First-principles data

[r2SCAN+rVV10] TiCl4 on the bare surface of amorphous Al2O3, undissociated, 0.90 molecules/nm² (remark: one small patch, and a learned potential made the glass; at best metastable, as a reacted form is lower in r2SCAN+rVV10): minimum Cl-Al distance between adsorbate Cl and surface Al = 2.22 Å, minimum Ti-O distance between adsorbate Ti and surface O = 1.98 Å, largest Ti-Cl bond length change, adsorbed minus free molecule = 0.345 Å
[r2SCAN+rVV10] bare rutile-phase TiO2(110) slab, reaction Ti* + 2 Ga(CH3)3(g) → [2 Ga in Ti's place, with 2 CH3 adsorbed]* + Ti(CH3)4(g) at a top Ti atom (originally bonded to 5 O), 1.15 nm² supercell (remark: not checked against measurements; a state may be metastable; sensitive to the slab's thickness; the new atom lies far from the old one's site): reaction energy for the conversion step = 1.69 eV
[rev-vdW-DF2] solid Pt(C8H5F3NO)2 (C8H5F3NO has SMILES [O-]C(=Cc1ccccn1)C(F)(F)F), molecular crystal, sp. gr. P-1, Z(primitive) = 2 (remark: this method missed its lab check on differences between like compounds; this functional's sublimation energies depend on the pseudopotentials): static sublimation energy without vibrational contributions = 146.2 kJ/mol, subl. enthalpy (298 K, ΔE_static − 2RT approximation) = 141.2 kJ/mol, intermolecular cohesive energy (molecules fixed in their crystal conformation) = 148.9 kJ/mol, energy change on relaxing an isolated molecule from its crystal geometry = -2.7 kJ/mol
[HSE06 on r2SCAN geometries] amorphous InGaZnO4 of low density (5.24 g/cm³), O atom (bonded to 1 In and 3 Zn; to 2 In and 1 Zn without the defect; 2.52 Å from the defect) at an O vacancy (charge +2; the missing O was bonded to 1 Ga and 2 Zn; nearest metals Zn at 2.1 Å, Zn at 3.1 Å, Zn at 3.3 Å, Zn at 3.4 Å and In at 3.4 Å) (remark: such values missed their lab check; a learned potential made the glass; includes a lasting rearrangement of the glass; the sign means little, as η is near 1): oxygen-17 quadrupolar coupling C_Q = 3.62 MHz